At the r²SCAN level, BiSnIrO6 (bismuth tin iridium oxide) in No. 163 shows an electron occupation of the 5p subshell per tin atom of 0.8, a tin 5p band centre (filled states only, Fermi level at zero) of -5.26 eV, an electron occupation of the 5d subshell per iridium atom of 6.4, an iridium 5d band centre (filled states only, Fermi level at zero) of -4.32 eV, an electron occupation of the 2p subshell per oxygen atom of 4.9 and an oxygen 2p band centre (filled states only, Fermi level at zero) of -4.00 eV. According to r2SCAN+rVV10, Sn3SeS3 in No. 11 has an electron occupation of the 5s subshell per tin atom of 1.6, a tin 5s band centre (filled states only, Fermi level at zero) of -6.74 eV, an electron occupation of the 5p subshell per tin atom of 1.9, an electron occupation of the 4p subshell per selenium atom of 4.5, a selenium 4p band centre (filled states only, Fermi level at zero) of -3.32 eV and an electron occupation of the 3p subshell per sulfur atom of 4.6. According to r²SCAN, RbAg3SeS in C2/m has an electron occupation of the 3p subshell per sulfur atom of 5.0 and a mean energy of the filled sulfur 3p states measured from the valence band edge of -2.69 eV. At the r²SCAN level, CaInF5 in C2/c shows an electron occupation of the 5s subshell per indium atom of 0.4, a mean energy of the filled indium 5s states measured from the valence band edge of -4.09 eV, an electron occupation of the 5p subshell per indium atom of 0.5, a mean energy of the filled indium 5p states measured from the valence band edge of -2.29 eV, an electron occupation of the 2p subshell per fluorine atom of 5.7 and a mean energy of the filled fluorine 2p states measured from the valence band edge of -1.19 eV. According to r²SCAN, In3Zr3TiS8 (indium zirconium titanium sulfide) in No. 166 has an electron occupation of the 3p subshell per sulfur atom of 4.6 and a sulfur 3p band centre (filled states only, Fermi level at zero) of -4.20 eV. At the r²SCAN level, intermetallic Ba2PdIn4Ga3 in No. 115 shows an electron occupation of the 5p subshell per barium atom of 5.9, a barium 5p band centre (filled states only, Fermi level at zero) of -13.83 eV, an electron occupation of the 4d subshell per palladium atom of 9.4, a palladium 4d band centre (filled states only, Fermi level at zero) of -2.71 eV, an electron occupation of the 5s subshell per indium atom of 1.1 and an indium 5s band centre (filled states only, Fermi level at zero) of -5.68 eV. According to r²SCAN, intermetallic Ta3RuRh2 in No. 123 has an electron occupation of the 5d subshell per tantalum atom of 3.8, a tantalum 5d band centre (filled states only, Fermi level at zero) of -2.86 eV, an electron occupation of the 4d subshell per ruthenium atom of 7.3, a ruthenium 4d band centre (filled states only, Fermi level at zero) of -3.03 eV, an electron occupation of the 4d subshell per rhodium atom of 8.2 and a rhodium 4d band centre (filled states only, Fermi level at zero) of -3.27 eV. According to r²SCAN, intermetallic Mg3Ag4 in No. 148 has an electron occupation of the 4d subshell per silver atom of 9.9 and a silver 4d band centre (filled states only, Fermi level at zero) of -5.25 eV. At the r2SCAN+U level, Ra2UTiO6 (radium uranium titanium oxide) in No. 139 shows an electron occupation of the 6d subshell per uranium atom of 1.8, a mean energy of the filled uranium 6d states measured from the valence band edge of -5.11 eV, an electron occupation of the 5f subshell per uranium atom of 2.6, a mean energy of the filled uranium 5f states measured from the valence band edge of -2.80 eV, an electron occupation of the 3d subshell per titanium atom of 2.1 and a mean energy of the filled titanium 3d states measured from the valence band edge of -2.92 eV. According to r2SCAN+rVV10, C7H8CuN4S2 in No. 2 has an electron occupation of the 3d subshell per copper atom of 9.4, a mean energy of the filled copper 3d states measured from the valence band edge of -2.66 eV, an electron occupation of the 2p subshell per carbon atom of 2.5, a mean energy of the filled carbon 2p states measured from the valence band edge of -5.81 eV, an electron occupation of the 2p subshell per nitrogen atom of 3.5 and a mean energy of the filled nitrogen 2p states measured from the valence band edge of -5.67 eV. According to r²SCAN, intermetallic La12Ir5Pt2 in No. 12 has an electron occupation of the 5d subshell per lanthanum atom of 2.1, a lanthanum 5d band centre (filled states only, Fermi level at zero) of -2.18 eV, an electron occupation of the 4f subshell per lanthanum atom of 0.2, a lanthanum 4f band centre (filled states only, Fermi level at zero) of -2.23 eV, an electron occupation of the 5d subshell per iridium atom of 8.0 and an iridium 5d band centre (filled states only, Fermi level at zero) of -2.66 eV. According to r2SCAN+rVV10, SrZrAs2 in R-3m has an electron occupation of the 4d subshell per zirconium atom of 2.7, an electron occupation of the 4s subshell per arsenic atom of 1.6, an arsenic 4s band centre (filled states only, Fermi level at zero) of -10.40 eV, an electron occupation of the 4p subshell per arsenic atom of 4.2 and an arsenic 4p band centre (filled states only, Fermi level at zero) of -2.35 eV. At the r²SCAN level, CaHfRuO6 in P-31c shows an electron occupation of the 5d subshell per hafnium atom of 1.7, a hafnium 5d band centre (filled states only, Fermi level at zero) of -3.75 eV, an electron occupation of the 4d subshell per ruthenium atom of 5.4, a ruthenium 4d band centre (filled states only, Fermi level at zero) of -4.87 eV, an electron occupation of the 2p subshell per oxygen atom of 4.9 and an oxygen 2p band centre (filled states only, Fermi level at zero) of -2.80 eV. At the r2SCAN+rVV10 level, C25H28N2O12S2 in No. 1 shows an electron occupation of the 2p subshell per carbon atom of 2.7, a mean energy of the filled carbon 2p states measured from the valence band edge of -4.69 eV, an electron occupation of the 1s subshell per hydrogen atom of 0.6, a mean energy of the filled hydrogen 1s states measured from the valence band edge of -5.56 eV, an electron occupation of the 2p subshell per oxygen atom of 4.7 and a mean energy of the filled oxygen 2p states measured from the valence band edge of -3.88 eV. At the r²SCAN level, PbTh2N2 (lead thorium nitride) in No. 139 shows an electron occupation of the 5f subshell per thorium atom of 0.6, a thorium 5f band centre (filled states only, Fermi level at zero) of -2.16 eV, an electron occupation of the 2p subshell per nitrogen atom of 3.7 and a nitrogen 2p band centre (filled states only, Fermi level at zero) of -2.88 eV. According to r²SCAN, Zr2AlGe (zirconium aluminum germanide) in No. 11 has an electron occupation of the 4d subshell per zirconium atom of 3.1, a zirconium 4d band centre (filled states only, Fermi level at zero) of -1.74 eV, an electron occupation of the 3p subshell per aluminum atom of 2.3, an aluminum 3p band centre (filled states only, Fermi level at zero) of -2.62 eV, an electron occupation of the 4s subshell per germanium atom of 1.2 and a germanium 4s band centre (filled states only, Fermi level at zero) of -9.24 eV. According to r2SCAN+U, La2CoRuO8 in P-1 has an electron occupation of the 5d subshell per lanthanum atom of 1.1, a mean energy of the filled lanthanum 5d states measured from the valence band edge of -3.11 eV, an electron occupation of the 4f subshell per lanthanum atom of 0.2, a mean energy of the filled lanthanum 4f states measured from the valence band edge of -2.01 eV, an electron occupation of the 3d subshell per cobalt atom of 7.0 and a mean energy of the filled cobalt 3d states measured from the valence band edge of -3.45 eV. According to r2SCAN+U, ThPuBr6 (thorium plutonium bromide) in No. 148 has an electron occupation of the 4p subshell per bromine atom of 5.3 and a mean energy of the filled bromine 4p states measured from the valence band edge of -4.67 eV. According to r2SCAN+U, Bi2Cu3O8 (bismuth copper oxide) in No. 14 has an electron occupation of the 6s subshell per bismuth atom of 1.6, a bismuth 6s band centre (filled states only, Fermi level at zero) of -8.72 eV, an electron occupation of the 6p subshell per bismuth atom of 1.2, a bismuth 6p band centre (filled states only, Fermi level at zero) of -4.40 eV, an electron occupation of the 3d subshell per copper atom of 9.1 and a copper 3d band centre (filled states only, Fermi level at zero) of -4.36 eV. At the r²SCAN level, TaCrGaC (tantalum chromium gallium carbide) in No. 186 shows an electron occupation of the 5d subshell per tantalum atom of 3.9, a tantalum 5d band centre (filled states only, Fermi level at zero) of -3.47 eV, an electron occupation of the 3d subshell per chromium atom of 5.0, a chromium 3d band centre (filled states only, Fermi level at zero) of -2.57 eV, an electron occupation of the 4s subshell per gallium atom of 1.2 and a gallium 4s band centre (filled states only, Fermi level at zero) of -6.47 eV. According to r²SCAN, intermetallic Ti5Al2Sn in No. 139 has an electron occupation of the 3d subshell per titanium atom of 3.0, a titanium 3d band centre (filled states only, Fermi level at zero) of -1.29 eV, an electron occupation of the 3p subshell per aluminum atom of 2.5, an aluminum 3p band centre (filled states only, Fermi level at zero) of -2.92 eV, an electron occupation of the 5s subshell per tin atom of 1.3 and a tin 5s band centre (filled states only, Fermi level at zero) of -8.35 eV. According to r²SCAN, intermetallic La6ZnAl3 in No. 11 has an electron occupation of the 5d subshell per lanthanum atom of 2.4, a lanthanum 5d band centre (filled states only, Fermi level at zero) of -1.48 eV, an electron occupation of the 4f subshell per lanthanum atom of 0.1, a lanthanum 4f band centre (filled states only, Fermi level at zero) of -0.90 eV, an electron occupation of the 3d subshell per zinc atom of 9.9 and a zinc 3d band centre (filled states only, Fermi level at zero) of -7.10 eV. At the r2SCAN+rVV10 level, C20H36Sn2 in No. 2 shows an electron occupation of the 5s subshell per tin atom of 1.1, a mean energy of the filled tin 5s states measured from the valence band edge of -7.91 eV, an electron occupation of the 5p subshell per tin atom of 1.8, an electron occupation of the 2p subshell per carbon atom of 3.3, a mean energy of the filled carbon 2p states measured from the valence band edge of -5.67 eV and an electron occupation of the 1s subshell per hydrogen atom of 0.6. According to r²SCAN, AgPbAsO4 in No. 2 has an electron occupation of the 4s subshell per arsenic atom of 0.5, a mean energy of the filled arsenic 4s states measured from the valence band edge of -9.27 eV, an electron occupation of the 4p subshell per arsenic atom of 1.2, a mean energy of the filled arsenic 4p states measured from the valence band edge of -5.51 eV, an electron occupation of the 2p subshell per oxygen atom of 5.0 and a mean energy of the filled oxygen 2p states measured from the valence band edge of -3.37 eV. At the r2SCAN+U level, Cs4FeO4 (cesium iron oxide) in No. 14 shows an electron occupation of the 5p subshell per cesium atom of 5.9, a mean energy of the filled cesium 5p states measured from the valence band edge of -8.44 eV, an electron occupation of the 3d subshell per iron atom of 5.8, a mean energy of the filled iron 3d states measured from the valence band edge of -4.61 eV, an electron occupation of the 2p subshell per oxygen atom of 5.2 and a mean energy of the filled oxygen 2p states measured from the valence band edge of -1.79 eV. According to r²SCAN, Th3Si2 (thorium silicide) in No. 127 has an electron occupation of the 6d subshell per thorium atom of 2.9, a thorium 6d band centre (filled states only, Fermi level at zero) of -1.69 eV, an electron occupation of the 5f subshell per thorium atom of 0.4, a thorium 5f band centre (filled states only, Fermi level at zero) of -1.26 eV, an electron occupation of the 3p subshell per silicon atom of 2.7 and a silicon 3p band centre (filled states only, Fermi level at zero) of -2.34 eV. At the r²SCAN level, RbLiPdF6 (rubidium lithium palladium fluoride) in No. 149 shows an electron occupation of the 4p subshell per rubidium atom of 6.0, a mean energy of the filled rubidium 4p states measured from the valence band edge of -7.25 eV, an electron occupation of the 4d subshell per palladium atom of 7.5, a mean energy of the filled palladium 4d states measured from the valence band edge of -3.15 eV, an electron occupation of the 2p subshell per fluorine atom of 5.6 and a mean energy of the filled fluorine 2p states measured from the valence band edge of -2.42 eV. According to r²SCAN, intermetallic Ti6IrSn in No. 200 has an electron occupation of the 5p subshell per tin atom of 3.3 and a tin 5p band centre (filled states only, Fermi level at zero) of -3.16 eV. According to r2SCAN+rVV10, intermetallic SrPtAuBi2 in No. 11 has an electron occupation of the 6p subshell per bismuth atom of 3.6 and a bismuth 6p band centre (filled states only, Fermi level at zero) of -3.31 eV. At the r²SCAN level, intermetallic Sc2MgPd4Ga in No. 123 shows an electron occupation of the 3d subshell per scandium atom of 1.8, a scandium 3d band centre (filled states only, Fermi level at zero) of -2.67 eV, an electron occupation of the 4d subshell per palladium atom of 9.3, a palladium 4d band centre (filled states only, Fermi level at zero) of -3.53 eV, an electron occupation of the 4s subshell per gallium atom of 1.2 and a gallium 4s band centre (filled states only, Fermi level at zero) of -6.81 eV. At the r2SCAN+U level, CoTeO3 in Pnma shows an electron occupation of the 2p subshell per oxygen atom of 5.1 and a mean energy of the filled oxygen 2p states measured from the valence band edge of -3.49 eV. At the r²SCAN level, Rb7Au5H2 (rubidium gold hydride) in No. 71 shows an electron occupation of the 4p subshell per rubidium atom of 6.0, a rubidium 4p band centre (filled states only, Fermi level at zero) of -13.28 eV, an electron occupation of the 5d subshell per gold atom of 9.9, a gold 5d band centre (filled states only, Fermi level at zero) of -4.24 eV, an electron occupation of the 1s subshell per hydrogen atom of 1.3 and a hydrogen 1s band centre (filled states only, Fermi level at zero) of -5.90 eV.